Simulation summary

## Ag2RaSiS4 (space group I-42m)
GGA-PBEsol results
lowest q = 0 optical phonon frequency ν_opt (minus sign if imaginary): 19.51 1/cm
mean high-frequency relative permittivity: 6.583
long-wavelength index of refraction (isotropic average): 2.566
extraordinary minus ordinary refractive index: -0.217

## Ag2AuIn (space group P4/mmm)
revTPSS results
D(E) averaged from about 0.2 eV below to about 0.2 eV above EF: 0.283 states/eV per atom
average Fermi velocity: 12.17 10⁵ m/s

## SrHgIn2Ge (space group I4mm)
BEEF-vdW results
remark: doubtful
D(E) averaged from about 0.2 eV below to about 0.2 eV above EF: 0.364 states/eV per atom

## Ga5NAs4 (space group I-4)
r²SCAN results
remark: without LO-TO splitting
ω_max(Γ): 522 1/cm

## c-Zr3N4 (space group I-43d), (110) in-plane biaxial strain of +0.5%
HSE results
lowest q = 0 optical phonon frequency ν_opt (minus sign if imaginary): 127.9 1/cm

## chalcopyrite CdSnAs2 (space group I-42d)
r²SCAN results
density: 5.569 g/cm^3
mean nearest-neighbor separation: 2.634 Å
lattice parameter a: 6.146 Å
length of lattice vector c: 12.03 Å
Sn–neighbour distance averaged over the 4 closest atoms: 2.626 Å
experiment: density 5.72 g/cm³ (chalcopyrite), a = 6.089, c = 11.925 Å (chalcopyrite, 298 K)

## Pt5Tl (space group Cmmm)
PET-OMAD-S (machine-learned potential) results
enthalpy of formation: 0.01 eV/atom

## PbSn4SeTe4 (space group I4mm)
HISS results
calculated bandgap energy: 0.42 eV

## Ca4MgTe5 (space group R-3m)
GGA-PBEsol results
bulk modulus: 42 GPa

## W8Al3C (space group P422)
GGA-PBEsol results
lowest q = 0 optical phonon frequency ν_opt (minus sign if imaginary): 76.08 1/cm

## LaInF6 (space group Fm-3m), +2% biaxial strain in the (001) plane, other dimensions held
HSE results
lowest q = 0 optical phonon frequency ν_opt (minus sign if imaginary): 62.29 1/cm

## ZrNiSi (space group I4/mmm)
HSE results
calculated bandgap energy: 0.00 eV

## Ba2BiNbO6 (space group C2/m)
SCAN+rVV10 results
enthalpy of formation: -2.78 eV/atom

## RbKNaTaSe4 (space group I-4)
HSE results
calculated bandgap energy: 3.02 eV

## InB2AlSb4 (space group R3m)
r²SCAN results
atomic volume: 24.9 Å³ per atom

## K2PdO3 (space group C2/m)
r2SCAN+D3(BJ)-ATM results
remark: doubtful
reciprocal of the direction-averaged inverse hole effective mass: 1.889 m0